interface-adjacent H interstitial in the Al2O3/GaN(0001) heterostructure, a-Al2O3 on Ga-face GaN(0001), interface 1, 3.7 Å into the a-Al2O3, 1 O neighbours for q = +1, 1 Al for q = -1 by HSE06 (remark: one site in one model; its depth differs with its charge; this method missed its lab check) => (+1/-1) charge transition level above the VBM of GaN 2.81 eV, (+1/-1) charge transition level below the CBM of GaN 0.40 eV, Fermi level above the amorphous Al2O3 VBM at which charge states +1 and -1 have equal formation energy 3.62 eV, EC − Et (+1/-1, a-Al2O3) 1.82 eV